Calculated properties

Fm-3m NiSi2(111) on P63/mmc Zr(0001); r2SCAN+rVV10; W_sep: 3.67 J/m2; shortest interfacial contact distance: 2.57 Å; contact potential difference (CPD): 0.162 eV